{"formula": "scandium zinc antimonide (Sc32ZnSb31)", "sg": "Im-3m", "case": "no spin", "xc": "r2SCAN", "volume [Å³/atom]": 23.7}